{"formula": "aqueous conversion of [Zn(C3H2O4)2(H2O)]²⁻ (trigonal bipyramidal, singlet, ligand bound by 4 carboxyl O) to [Zn(C3H2O4)2(H2O)2]²⁻ (trigonal bipyramidal, singlet, ligand bound by 3 carboxyl O)", "case": "balanced by liquid water; ligand, in any protonation state: malonate", "xc": "ωB97M-V/SMD//B3LYP-D4 with 12 explicit outer waters and a learned potential's vibrations", "remark": "not checked against measurements; unsure by about 10 kJ/mol", "standard Gibbs energy change at 25 °C [kJ/mol]": 20.0}
{"formula": "the aqueous conversion of [Ta(NO2)(OH)4(H2O)] (octahedral, singlet, ligand bound by 1 O) to [Ta(NO2)(OH)4(H2O)] (pentagonal bipyramidal, singlet, ligand bound by 2 O)", "case": "ligand, in any protonation state: nitrite", "xc": "ωB97M-V/SMD//B3LYP-D4 with 12 explicit outer waters and a learned potential's vibrations", "remark": "not checked against measurements; unsure by about 10 kJ/mol", "standard Gibbs energy change at 25 °C [kJ/mol]": 20.0}
{"formula": "the aqueous conversion of [In(C6H4O2)(H2O)4]⁺ (octahedral, singlet, ligand bound by 2 phenolic O) to [In(C6H5O2)(OH)(H2O)4]⁺ (octahedral, singlet, ligand bound by 1 phenolic O, protonated at phenolic O)", "case": "balanced by liquid water; ligand, in any protonation state: catecholate", "xc": "ωB97M-V/SMD//B3LYP-D4 with 12 explicit outer waters and a learned potential's vibrations", "remark": "not checked against measurements; unsure by about 10 kJ/mol", "standard Gibbs energy change at 25 °C [kJ/mol]": 34.0}
{"formula": "aqueous conversion of [Hf(HO2)(OH)(H2O)5]²⁺ (distorted dodecahedral, singlet, ligand bound by 1 O and 1 OH, protonated at coordinated O) to [Hf(HO2)(OH)(H2O)4]²⁺ (pentagonal bipyramidal, singlet, ligand bound by 1 O and 1 OH, protonated at coordinated O)", "case": "balanced by liquid water; ligand, in any protonation state: peroxide", "xc": "PBE0-D3(BJ)/SMD//B3LYP-D4 with no outer waters", "remark": "not checked against measurements", "standard Gibbs energy change at 25 °C [kJ/mol]": -2.6}
{"formula": "the aqueous conversion of [Ru(C10H12N2O8)(H2O)]⁻ (octahedral, doublet, ligand bound by 2 amine N and 3 carboxyl O) to [Ru(C10H12N2O8)]⁻ (octahedral, doublet, ligand bound by 2 amine N and 4 carboxyl O)", "case": "balanced by liquid water; ligand, in any protonation state: ethylenediaminetetraacetate", "xc": "ωB97M-V/SMD//B3LYP-D4 with no outer waters", "remark": "not checked against measurements", "standard Gibbs energy change at 25 °C [kJ/mol]": -17.7}
{"formula": "aqueous conversion of [W(OH)4(H2O)2] (distorted octahedral, triplet) to [WO(OH)2(H2O)3] (octahedral, singlet)", "case": "balanced with H2O(l)", "xc": "LC-ωPBE-D3(BJ)/SMD//B3LYP-D4 with no outer waters", "remark": "not checked against measurements", "standard Gibbs energy change at 25 °C [kJ/mol]": 61.4}
{"formula": "aqueous conversion of [CoF2(OH)(H2O)3] (octahedral, singlet) to [CoF2(OH)(H2O)2] (trigonal bipyramidal, quintet)", "case": "balanced with H2O(l)", "xc": "LC-ωPBE-D3(BJ)/SMD//B3LYP-D4 with no outer waters", "remark": "not checked against measurements; a closed shell was kept, though an open one is lower", "standard Gibbs energy change at 25 °C [kJ/mol]": -19.7}
{"formula": "aqueous conversion of [Ti(C6H5O)(OH)3(H2O)] (distorted trigonal bipyramidal, singlet, ligand bound by 1 phenolic O) to [Ti(C6H5O)(OH)3] (tetrahedral, singlet, ligand bound by 1 phenolic O)", "case": "balanced by liquid water; ligand, in any protonation state: phenolate", "xc": "PBE0-D3(BJ)/SMD//B3LYP-D4 with no outer waters", "remark": "not checked against measurements", "standard Gibbs energy change at 25 °C [kJ/mol]": -9.0}
{"formula": "aqueous conversion of [In(C4H5NO4)(H2O)3]⁺ (octahedral, singlet, ligand bound by 1 amine N and 2 carboxyl O) to [In(C4H6NO4)(OH)(H2O)4]⁺ (octahedral, singlet, ligand bound by 1 carboxyl O, protonated at amine N)", "case": "balanced by liquid water; ligand, in any protonation state: L-aspartate", "xc": "PBE0-D3(BJ)/SMD//B3LYP-D4 with no outer waters", "remark": "not checked against measurements", "standard Gibbs energy change at 25 °C [kJ/mol]": 8.9}
{"formula": "aqueous conversion of [Zr(O2)(OH)2(H2O)2] (roughly trigonal prismatic, singlet, ligand bound by 2 O) to [Zr(HO2)(OH)3(H2O)] (octahedral, singlet, ligand bound by 1 O and 1 OH, protonated at coordinated O)", "case": "balanced by liquid water; ligand, in any protonation state: peroxide", "xc": "LC-ωPBE-D3(BJ)/SMD//B3LYP-D4 with no outer waters", "remark": "not checked against measurements", "standard Gibbs energy change at 25 °C [kJ/mol]": 7.4}
{"formula": "aqueous conversion of [Zn(C3H10N2)(H2O)4]²⁺ (octahedral, singlet, ligand bound by 2 amine N) to [Zn(C3H10N2)(H2O)3]²⁺ (trigonal bipyramidal, singlet, ligand bound by 2 amine N)", "case": "balanced by liquid water; ligand, in any protonation state: 1,3-diaminopropane", "xc": "ωB97M-V/SMD//B3LYP-D4 with no outer waters", "remark": "not checked against measurements", "standard Gibbs energy change at 25 °C [kJ/mol]": 1.2}
{"formula": "aqueous conversion of [Si(C2HO4)(OH)3(H2O)] (trigonal bipyramidal, singlet, ligand bound by 1 carboxyl O, protonated at carboxyl O) to [Si(C2HO4)(OH)3] (tetrahedral, singlet, ligand bound by 1 carboxyl O, protonated at carboxyl O)", "case": "balanced by liquid water; ligand, in any protonation state: oxalate", "xc": "LC-ωPBE-D3(BJ)/SMD//B3LYP-D4 with no outer waters", "remark": "not checked against measurements", "standard Gibbs energy change at 25 °C [kJ/mol]": -22.9}